When Rb$_3$NaH$_4$ (Pmmm) (Pmm2 ordered phase) is calculated with PET-MAD-S 1.6 (machine-learned potential), the V/N is 23.6 Å^3/atom.
When MnCdLi$_2$F$_7$ (Imma) is calculated with PBE+U, the V/N is 13.6 Å^3/atom.
When K4SrSe2F2 (P4/mmm) is calculated with DFT-LDA, the V/N is 32.3 Å^3/atom.
We ran vdW-DF-cx on PbSnS2 (C2/m) and found that its V/N is 25.5 Å^3/atom.